Calculated properties

With WC, we obtain for Cs3H2F in Fmmm an atomic volume of 29 Å³/atom.